Computed values

MACE-MPA-0 (machine-learned potential) run on CoNiGe₄ in P4/nmm, no. 129 finished: lowest optical phonon frequency at Γ (imaginary shown as negative) = 60.00 cm-1